DFT results

Ba2LaInO5 (No. 36), p-type transport; HSE06 + SOC; Seebeck coefficient at 600 K (doping 1e+18 per cm³) 759 μV/K; Seebeck coefficient at 600 K (doping 1e+19 per cm³) 561 μV/K; Seebeck coefficient at 600 K (doping 1e+20 per cm³) 363 μV/K; Seebeck coefficient at 600 K (doping 1e+21 per cm³) 171 μV/K
hexagonal ZrO (P-62m), holes; HSE06 + SOC; Seebeck coefficient at 600 K (doping 1e+18 per cm³) -21 μV/K; Seebeck coefficient at 600 K (doping 1e+19 per cm³) -10 μV/K; Seebeck coefficient at 600 K (doping 1e+20 per cm³) 71 μV/K; Seebeck coefficient at 600 K (doping 1e+21 per cm³) 55 μV/K
orthorhombic lanthanum disulphide, electron carriers; r2SCAN + SOC (remark: The undoped crystal's own electrons and holes change the coefficient by 10 μV/K or more up to 10¹⁸ per cm³ at 900 K, and the second set's often at heavier doping and lower temperature too. Those values hang on the gap, and on giving electrons and holes the same relaxation time. r2SCAN usually makes a gap too narrow. HSE06 gives these bands a gap of 1.30 eV); Seebeck coefficient at 600 K (doping 1e+18 per cm³) -479 μV/K; Seebeck coefficient at 600 K (doping 1e+19 per cm³) -284 μV/K; Seebeck coefficient at 600 K (doping 1e+20 per cm³) -112 μV/K
Ag3CuS2 (I41/a), electrons; HSE06 + SOC; Seebeck coefficient at 600 K (doping 1e+18 per cm³) -553 μV/K; Seebeck coefficient at 600 K (doping 1e+19 per cm³) -360 μV/K; Seebeck coefficient at 600 K (doping 1e+20 per cm³) -193 μV/K; Seebeck coefficient at 600 K (doping 1e+21 per cm³) -59 μV/K
Cu2InAlTe4 (No. 82), p-type transport; r2SCAN + SOC (remark: The undoped crystal's own electrons and holes change the coefficient by 10 μV/K or more up to 10¹⁸ per cm³ at 900 K, and the second set's often at heavier doping and lower temperature too. Those values hang on the gap, and on giving electrons and holes the same relaxation time. r2SCAN usually makes a gap too narrow. HSE06 gives these bands a gap of 1.34 eV); Seebeck coefficient at 600 K (doping 1e+18 per cm³) 564 μV/K; Seebeck coefficient at 600 K (doping 1e+19 per cm³) 368 μV/K; Seebeck coefficient at 600 K (doping 1e+20 per cm³) 187 μV/K; Seebeck coefficient at 600 K (doping 1e+21 per cm³) 75 μV/K
SnICl (No. 62), p-type transport; r2SCAN + SOC; Seebeck coefficient at 600 K (doping 1e+18 per cm³) 747 μV/K; Seebeck coefficient at 600 K (doping 1e+19 per cm³) 549 μV/K; Seebeck coefficient at 600 K (doping 1e+20 per cm³) 350 μV/K; Seebeck coefficient at 600 K (doping 1e+21 per cm³) 155 μV/K
CsICl2 (R-3m), electrons; HSE06 + SOC; Seebeck coefficient at 600 K (doping 1e+18 per cm³) -748 μV/K; Seebeck coefficient at 600 K (doping 1e+19 per cm³) -550 μV/K; Seebeck coefficient at 600 K (doping 1e+20 per cm³) -355 μV/K; Seebeck coefficient at 600 K (doping 1e+21 per cm³) -176 μV/K
Sb2S3 (C2/m), electrons; r2SCAN + SOC; Seebeck coefficient at 600 K (doping 1e+18 per cm³) -527 μV/K; Seebeck coefficient at 600 K (doping 1e+19 per cm³) -335 μV/K; Seebeck coefficient at 600 K (doping 1e+20 per cm³) -166 μV/K; Seebeck coefficient at 600 K (doping 1e+21 per cm³) -44 μV/K